DFT results

Crystal; System; Functional; Remark; Molecular ΔE_ads (negative for binding) [eV]
pristine TiC(100); butanethiol adsorbed, supercell area of 1.21 nm²; RPBE//r2SCAN+rVV10; not checked against measurements; 0.10